With r2SCAN+U, we obtain for CoNiAsO6 in P-31c, No. 163 a product of resistivity and electron mean free path along the least favourable axis of 41.5 ×10⁻¹⁶ Ω m² and a degree of spin polarization of the current of -100 %.
Calculations on PdRu2Lu3 in P4/mmm, No. 123 with DFT-r2SCAN yield a product of resistivity and electron mean free path along the least favourable axis of 16.3 ×10⁻¹⁶ Ω m².
Calculations on Ga7Rh2Mg3 in C2/c, No. 15 with DFT-r2SCAN yield a product of resistivity and electron mean free path along the least favourable axis of 41.0 ×10⁻¹⁶ Ω m².
Calculations on Bi2Pd3P in Cmcm, No. 63 with DFT-r2SCAN yield a product of resistivity and electron mean free path along the least favourable axis of 19.8 ×10⁻¹⁶ Ω m².
With DFT-r2SCAN, we obtain for In2Pd3IrY2 in P3m1, No. 156 a product of resistivity and electron mean free path along the least favourable axis of 20.2 ×10⁻¹⁶ Ω m².
With DFT-r2SCAN, we obtain for SnPdCa2 in Amm2, No. 38 a product of resistivity and electron mean free path along the least favourable axis of 36.0 ×10⁻¹⁶ Ω m².
Calculations on Al3PdMg in Pnma, No. 62 with DFT-r2SCAN yield a product of resistivity and electron mean free path along the least favourable axis of 25.7 ×10⁻¹⁶ Ω m².
With DFT-r2SCAN, we obtain for ZnRh5Nb4 in P4/mmm, No. 123 a product of resistivity and electron mean free path along the least favourable axis of 9.95 ×10⁻¹⁶ Ω m².
With DFT-r2SCAN, we obtain for Sc6GeSe3S2 in C2/m, No. 12 a product of resistivity and electron mean free path along the least favourable axis of 24.0 ×10⁻¹⁶ Ω m².
With DFT-r2SCAN, we obtain for MgTiPdIn in P4mm a product of resistivity and electron mean free path along the least favourable axis of 18.2 ×10⁻¹⁶ Ω m² and a degree of spin polarization of the current of -19 %.
Calculations on OsGe2 in C2/m with DFT-r2SCAN yield a product of resistivity and electron mean free path along the least favourable axis of 424 ×10⁻¹⁶ Ω m².
With DFT-r2SCAN, we obtain for CuPtSr2 in Amm2, No. 38 a product of resistivity and electron mean free path along the least favourable axis of 38.6 ×10⁻¹⁶ Ω m².
With DFT-r2SCAN, we obtain for SnGaAg2 in P2_1/m, No. 11 a product of resistivity and electron mean free path along the least favourable axis of 15.9 ×10⁻¹⁶ Ω m².
With DFT-r2SCAN, we obtain for Rh4Sc5Y in P4/mmm, No. 123 a product of resistivity and electron mean free path along the least favourable axis of 17.7 ×10⁻¹⁶ Ω m².
Calculations on Ir2ZnIn4 in R-3m with DFT-r2SCAN yield a product of resistivity and electron mean free path along the least favourable axis of 16.8 ×10⁻¹⁶ Ω m².
Calculations on Ir3NbHf4 in I4/mmm, No. 139 with DFT-r2SCAN yield a product of resistivity and electron mean free path along the least favourable axis of 39.1 ×10⁻¹⁶ Ω m².
With DFT-r2SCAN, we obtain for Al2Pd4TiSc in P4/mmm, No. 123 a product of resistivity and electron mean free path along the least favourable axis of 13.9 ×10⁻¹⁶ Ω m².
With DFT-r2SCAN, we obtain for AlWV in Cmcm, No. 63 a product of resistivity and electron mean free path along the least favourable axis of 19.5 ×10⁻¹⁶ Ω m².
Calculations on YPdAgSi2 in I-4m2 with DFT-r2SCAN yield a product of resistivity and electron mean free path along the least favourable axis of 17.3 ×10⁻¹⁶ Ω m².
With DFT-r2SCAN, we obtain for Mo6Ta in I4/mmm, No. 139 a product of resistivity and electron mean free path along the least favourable axis of 10.7 ×10⁻¹⁶ Ω m².
Calculations on Ga2InMg6 in Immm, No. 71 with DFT-r2SCAN yield a product of resistivity and electron mean free path along the least favourable axis of 17.9 ×10⁻¹⁶ Ω m².
With DFT-r2SCAN, we obtain for Al11S16 in P-4m2 a product of resistivity and electron mean free path along the least favourable axis of 67.4 ×10⁻¹⁶ Ω m².
With DFT-r2SCAN, we obtain for Ba4SnP in P4/mmm a product of resistivity and electron mean free path along the least favourable axis of 96.2 ×10⁻¹⁶ Ω m² and a degree of spin polarization of the current of 84 %.
Calculations on RuHf2B2 in P4/mbm, No. 127 with DFT-r2SCAN yield a product of resistivity and electron mean free path along the least favourable axis of 37.6 ×10⁻¹⁶ Ω m² and a degree of spin polarization of the current of 41 %.